DFT results

Ge vacancy near the Al₂O₃/Ge(001) interface, site coordinated to 4 Ge in the Ge layer, 7.6 Å below its upper (001) interface with Al₂O₃ (interface 1) / TASK (remark: one site in one model; shallow levels aren't counted; a nearby site is lower; a lower state of another sort isn't counted) / charge state of lowest formation energy with EF at the germanium valence band edge 0.00 e / stable charge state with the Fermi level at the conduction band minimum of Ge -3 e